Simulation summary

- W native oxide, modeled as a-WO<sub>3</sub> with 4.1 OH/nm², bis(ethylcyclopentadienyl)ruthenium adsorbed on a full inhibitor layer of 3-hexyne (bound by hexyne + H* → C6H11*; 2.7 per nm²), 1.46 nm² of surface per supercell: r²SCAN+rVV10 (remark: one patch of a glass that a learned potential made) shortest adsorbate–surface H–O distance (H of the adsorbate, O of the surface) 2.52 Å, precursor Ru height relative to the top of the undisturbed layer (highest heavy atom) 1.3 Å, net charge of the adsorbed molecule by Bader charge analysis 0.02 e
- methylated a-SiO<sub>2</sub> representing SiOCH, with surface densities of 2.8 nm⁻² for Si-CH<sub>3</sub> and 1.4 nm⁻² for OH, H2 adsorbed on a full inhibitor layer of (dimethylamino)dimethyl(octyl)silane (bound by SiMe2(nOct)(NMe2) + H* → SiC10H23* + C2H7N; 0.7 per nm²), 1.45 nm² of surface per supercell: r²SCAN+rVV10 (remark: one patch of a glass that a learned potential made; the slab may have a lower form) shortest adsorbate–surface H–O distance (H of the adsorbate, O of the surface) 2.61 Å, net charge of the adsorbed molecule by Bader charge analysis 0.00 e
- β-Si3N4(0001) with 6.0 OH and 6.0 NH per nm², carrying the product of O-H* + Ru(PhEt)(Et-chd) → O-Ru(PhEt)(Et-chd·H)*, H2 adsorbed, 1.50 nm² of surface per supercell: r²SCAN+rVV10 (remark: the slab has a lower form) shortest adsorbate–surface H–O distance (H of the adsorbate, O of the surface) 2.59 Å, net charge of the adsorbed molecule by Bader charge analysis 0.00 e
- hydroxylated rutile SnO<sub>2</sub>(110) surface, terminal OH density 4.7 nm⁻² and bridging OH density 4.7 nm⁻², bis(ethylcyclopentadienyl)ruthenium adsorbed, 1.29 nm² of surface per supercell: r²SCAN+rVV10 (remark: an electron probably moves on adsorption; sensitive to the slab's thickness) shortest adsorbate–surface H–O distance (H of the adsorbate, O of the surface) 2.50 Å, net charge of the adsorbed molecule by Bader charge analysis 0.15 e